DFT results

Crystal & Symmetry & System & Functional & Result \\
\hline
(100)-oriented PtNi$_{6}$Zn$_{2}$ surface & No. 12 & 3.8 Å film & PBEsol+DMFT & largest lasting moment of a d shell in the paramagnet 0.705 μB; largest instantaneous moment of a d shell 1.027 μB; mass enhancement of the quasiparticles 4.176 \\
FeCo$_{2}$NiB$_{4}$ & No. 6 & Cr$_\text{Fe}$ center, 1 in 4 & PBEsol+DMFT & largest lasting moment of a d shell in the paramagnet 0.343 μB; largest instantaneous moment of a d shell 1.863 μB \\